Simulation summary

With DFT (r2SCAN), we obtain for an interstitial B atom (B_i) in MoVC (P3m1, trigonal) a change in the cell's net magnetic moment due to a single boron interstitial of 0.00 Bohr magnetons.

Calculations on an interstitial B atom (B_i) in TiHf2C3 (P-3m1, trigonal) with DFT (r2SCAN) yield a change in the cell's net magnetic moment due to a single boron interstitial of 0.00 Bohr magnetons.

With DFT (r2SCAN), we obtain for an interstitial B atom (B_i) in Nb5HfC6 (C2/m, monoclinic) a change in the cell's net magnetic moment due to a single boron interstitial of 0.00 Bohr magnetons.

Calculations on interstitial B in Ca2GdO3 (P-3m1) with DFT (r2SCAN) yield a change in the cell's net magnetic moment due to a single boron interstitial of 0.25 Bohr magnetons.

Calculations on an interstitial B atom (B_i) in Mg2C3 (C2/m, monoclinic) with DFT (r2SCAN) yield a change in the cell's net magnetic moment due to a single boron interstitial of 1 Bohr magnetons.

Calculations on interstitial B in Sc4In2O9 (P-3c1) with DFT (r2SCAN) yield a change in the cell's net magnetic moment due to a single boron interstitial of 0.00 Bohr magnetons.

With DFT (r2SCAN), we obtain for an interstitial B atom (B_i) in MgSi23 (Pm-3n, cubic) a change in the cell's net magnetic moment due to a single boron interstitial of 0.00 Bohr magnetons.

With DFT (r2SCAN), we obtain for an interstitial B atom (B_i) in Hf11N12 (P-1, triclinic) a change in the cell's net magnetic moment due to a single boron interstitial of 0.00 Bohr magnetons.